Calculated properties

triclinic LiAgGa2Se3Te (P1, No. 1) / r2SCAN+SOC (remark: doubtful: it includes the strain energy of another functional's geometry) / enthalpy of formation: -0.73 eV per atom
ThCr2Si2-type SrCo2Si2 (I4/mmm, No. 139) / HSE12 / density of states within about 0.2 eV of the Fermi energy: 0.180 states/eV per atom
tetragonal Ca5S4Se (I4/mmm, No. 139) / PET-OMAD-S (machine-learned potential) / enthalpy of formation: -2.18 eV per atom
monoclinic VMoSi3Ge (Cm, No. 8) / DFT (PBEsol) / frequency of the lowest Γ-point optical mode (negative values denote imaginary frequencies): 186.0 cm⁻¹